With hybrid DFT (HSE06), we obtain for Ge replacing Au in L10 AuCu (space group P4/mmm, #123) (substituted fraction x = 1/16) (remark: doubtful: it relaxed to a cell whose proportions differ from the given one's by over 8%) a density of states within about 0.4 eV of the Fermi level of 0.232 states/eV per atom.

With HISS, we obtain for I replacing S (site 3 of 4) in monoclinic TiMoS$_2$Se$_2$ (space group Pm, #6) (12.5% I-doped) a density of states within about 0.4 eV of the Fermi level of 0.278 states/eV per atom.

With DFT (PBEsol), we obtain for a neutral Cs vacancy in monoclinic Cs$_2$KCdF$_6$ (space group C2/m, #12) (30-atom supercell) a density of states within about 0.4 eV of the Fermi level of 0.631 states/eV per atom.

Calculations on a neutral Al vacancy (site 3 of 3) in orthorhombic WAl$_3$ (space group Pmm2, #25) (32-atom supercell, Al-rich conditions) with r2SCAN+SOC yield a defect formation energy of 2.12 eV.

Calculations on a neutral S vacancy (site 2 of 8) in monoclinic Zr$_2$WMoS$_8$ (space group Pm, #6) (24-atom supercell) with rVV10 yield a density of states within about 0.4 eV of the Fermi level of 0.517 states/eV per atom.

With r2SCANh, we obtain for CsZn₂BO₃Cl₂ (space group R32) a calculated band gap of 5.32 eV.

With r2SCAN+D3(BJ)-ATM, we obtain for a (11-20)-oriented surface of rhombohedral IrO$_3$ (space group R-3c, #167) (film thickness 4.8 Å) a work function of 7.01 eV.

Calculations on the (110) surface of anatase HfO2 (space group I41/amd) (4.2 Å film) with DFT (PBEsol) yield an electron affinity of 2.47 eV. When HfO2 (phase not stated) is measured, the electron affinity is 2.5 eV.